According to G0W0@ωB97X-D3(BJ)//ωB97X-D3(BJ), gaseous SnMe3(OH) (name: hydroxotrimethyltin) has a vertical ionization energy from occupied level 1 (counted from the HOMO, degenerate levels as one) of 10.0 eV.
At the G0W0@ωB97X-D3(BJ)//ωB97X-D3(BJ) level, gaseous GeH2(AsH3) (name: (arsine)dihydridogermanium) shows a vertical ionization energy from occupied level 1 (counted from the HOMO, degenerate levels as one) of 8.3 eV, a vertical ionization energy from occupied level 2 (counted from the HOMO, degenerate levels as one) of 10.8 eV, a vertical ionization energy from occupied level 3 (counted from the HOMO, degenerate levels as one) of 11.1 eV, a vertical ionization energy from occupied level 4 (counted from the HOMO, degenerate levels as one) of 14.3 eV and a vertical ionization energy from occupied level 5 (counted from the HOMO, degenerate levels as one) of 16.7 eV.